Simulation summary

We ran rev-vdW-DF2 on SiMe3(NEt2) adsorbed on bare Co(0001) (coverage 0.68 per nm², intact) (remark: the same calculation in r2SCAN+rVV10 missed its lab check; at best metastable, as a reacted form is lower in r2SCAN+rVV10) and found that its E_ads (negative for stable adsorption) is -0.81 eV.
When gaseous Hf(NH2)(OMe)3 is calculated with PBE0-D3(BJ), the molecular dipole is 0.33 D, the energy of the highest occupied molecular orbital is -6.78 eV, the computed HOMO-LUMO separation is 6.45 eV, the ZPE is 388.9 kJ mol⁻¹, the S°_298 is 527 J/(mol K) and the harmonic ν̃ of the most intense IR band is 1224 cm⁻¹.
We ran HSE06-D3(BJ)//r2SCAN+rVV10 on the etch step (*Si)SiF3 → *SiF + SiF2(g) (SiF2 leaving; once the site has reacted with 2 HF) on Si(111) with one H bonded to every outermost Si atom (1.15 nm² cell) (remark: r2SCAN+rVV10 missed its lab check on desorption) and found that its ΔE to the separated products is 2.18 eV and its E_des(product) is 0.46 eV.
When the reaction Ru(tmm)(CO)3 → Ru(tmm)(CO)2* + CO (Ru(tmm)(CO)3 = tricarbonyl(trimethylenemethane)ruthenium) on a-WO3 with 4.1 OH/nm² (W native oxide model) (1.46 nm² cell) is calculated with r2SCAN+rVV10 (remark: not checked against measurements; one patch of a glass that a learned potential made), the reaction energy from the separated reactants to the adsorbed products is 0.60 eV, the E(separated products) − E(separated reactants) is 0.75 eV and the energy of desorption of the volatile product is 0.15 eV.
When oxygen vacancy in amorphous In–Ga–Zn–O (In:Ga:Zn = 10:1:1) (177-atom sample no. 4, Fermi level at the conduction band minimum, against ½O2) is calculated with HSE06 (relaxed in HSE06) (remark: a learned potential made the glass; not checked against measurements; the highest saddle's energy is only estimated; a lower path may be missing), the combined formation (lowest) and long-range migration energy, E_f + E_b, in the +2 charge state is 2.43 eV.
When the aqueous reaction SiF(SiH3)3 + H2O2 → SiF(SiH3)2(OSiH3) + H2O (undissociated molecules at 1 mol/L in pure water, no explicit solvent) is calculated with LC-ωPBE-D3(BJ)/SMD//B3LYP-D4 (remark: checked against only a few measurements), the ΔG of reaction (25 °C) is -506.5 kJ mol⁻¹.
We ran HSE06 on r2SCAN geometries on an O atom (bonded to 1 In, 1 Ga and 1 Zn; 3.52 Å from the defect) at an O vacancy holding one H (charge -1; as H on metal; the missing O was bonded to 3 Ga; nearest metals Ga at 1.8 Å, Ga at 2.2 Å, Ga at 2.4 Å, Ga at 2.8 Å and Zn at 3.2 Å) in amorphous InGaZnO_x (In/Ga/Zn molar ratio 1/4/1) (remark: such values missed their lab check; a learned potential made the glass; it may ionize in a larger cell; metals trap two of the electrons, and in HSE06 such forms are almost never as stable as charge +1) and found that its ¹⁷O quadrupole coupling C_Q (eQV_zz/h) is 5.30 MHz.
When an O atom (neighbours Ga at 1.79 Å (which has 4 O), Ga at 1.79 Å (4 O); 2.98 Å from the defect) at an O vacancy (charge +2; the missing O was bonded to 2 In and 2 Zn; nearest metals Zn at 2.3 Å, Zn at 3.1 Å, In at 3.1 Å and In at 3.2 Å) in reduced-density amorphous InGaZnO4 (ρ = 5.24 g cm⁻³) is calculated with LAK with a full core hole on r2SCAN geometries (remark: such values missed their lab check; a learned potential made the glass), the O K-edge XAS onset shift vs. the same atom in the defect-free structure is -0.94 eV and the O K-edge NEXAFS centroid shift referenced to the same atom without the defect is -0.54 eV.
When interstitial C near the interface of SiO2 on the polar faces of 4H-SiC (0.6 Å into the amorphous SiO2 from interface 2, the C face, (000-1), of 4H-SiC against SiO2, bonded to 1 C + 2 O at charge +2, bonded to 1 C + 1 H + 1 O + 1 Si at charge -2) is calculated with TASK (remark: one site in one model; one charge is only metastable; includes a wider rearrangement of the stack; the defect moves or rebonds away from this site; the same calculation in HSE06 missed its lab check), the (-1/-2) charge transition level above the VBM of 4H-SiC is 3.45 eV.
We ran ωB97M-V//ωB97X-D3(BJ) on the gas-phase dissociation GeH(OMe)⁻ → Ge(OMe) + H⁻ (remark: not checked against measurements) and found that its energy change on dissociation at 0 K is 2.71 eV.
We ran a collision-limit estimate on ωB97M-V//PBE0-D3(BJ) on the gas-phase reaction SiCl2(NH2)2 → SiCl2(NH2) + NH2 (remark: not checked against measurements) and found that its log10 of the upper limit to the high-pressure-limit rate constant (s⁻¹) at 200 °C is -33.1, its log10 of the upper limit to the high-pressure-limit rate constant (s⁻¹) at 300 °C is -24.1 and its log10 of the upper limit to the high-pressure-limit rate constant (s⁻¹) at 400 °C is -17.7.
When an O atom (bonded to 4 Zn at 1.94 to 2.05 Å) in amorphous InGaZnO_x (In/Ga/Zn molar ratio 1/3/6) (defect-free, quenched sample 3) is calculated with r2SCAN (remark: such values missed their lab check; a learned potential made the glass), the ¹⁷O quadrupole coupling C_Q (eQV_zz/h) is -2.80 MHz and the quadrupolar asymmetry is 0.17.
We ran CCSD(T)//ωB97X-D3(BJ) on gaseous TaOCl (name: chlorooxotantalum) (remark: not checked against measurements) and found that its negative-ion vertical detachment energy is 2.03 eV.
When one CO2 molecule in Si36O75H6 model of amorphous SiO2 with a 1:6 OH-to-Si ratio (at one cell's bottleneck, in a ring of 10 Si and 10 O atoms, centred 2.44 Å from the nearest atom of the undisturbed glass, closest contact C to O 2.59 Å) is calculated with transition-state theory on r2SCAN+rVV10 (remark: not checked against measurements; the glass is a bond-switching model; uncertain by an order of magnitude or more; a real film may be far more permeable), the log₁₀ gas permeability in mol·m/(m²·s·Pa), that cell, dilute limit, 200 °C is -18.4 and the log₁₀ gas permeability in mol·m/(m²·s·Pa), that cell, dilute limit, 400 °C is -17.6.
When a Ga atom (with a share of the trapped electrons; neighbours O at 1.91, 1.91 and 2.02 Å; nearest metal In at 2.86 Å; 1.4 Å from the defect) at an O vacancy (charge 0; the missing O was bonded to 1 In, 1 Ga and 1 Zn; nearest metals Ga at 1.4 Å, In at 1.8 Å, Zn at 2.4 Å, Zn at 3.2 Å and Zn at 3.3 Å) in amorphous In-Ga-Zn oxide (In:Ga:Zn = 1:1:2) is calculated with HSE06 on r2SCAN geometries (remark: such values missed their lab check; a learned potential made the glass), the ⁷¹Ga quadrupole coupling C_Q (eQV_zz/h) is -23.3 MHz and the quadrupolar asymmetry is 0.73.
When an M-phase (P21/c) HfO2 (010) film with 6 layers of metal ions and vacuum on both sides (with 2 HF taken up on each face per 26 Å² cell) is calculated with HSE06 on r2SCAN+rVV10 geometries (remark: this method missed its lab check; sensitive to the arrangement of H; the k-mesh can miss a band edge), the ionisation energy from the bulk band edge (mean of both faces) is 8.34 eV.